Calculated properties

Crystal & System & Theory & Result \\
\hline
aqueous-phase [Mn(NH$_{3}$)$_{4}$(H$_{2}$O)$_{2}$]3+ & high-spin octahedral, S = 2 & B3LYP-D4/C-PCM with no outer waters & Mn–N distance to coordinated ammonia 2.046 Å; shortest Mn–O(aqua) bond length 2.233 Å; maximum Mn–O(water) bond length 2.238 Å \\
Mn(NH$_{3}$)(OH)(H$_{2}$O)$_{4}$²⁺ (aq) & high-spin octahedral, S = 2 & B3LYP-D4/C-PCM with no outer waters & Mn–N distance to coordinated ammonia 2.046 Å; r(Mn-OH) 1.802 Å; shortest Mn–O(aqua) bond length 2.035 Å; maximum Mn–O(water) bond length 2.239 Å \\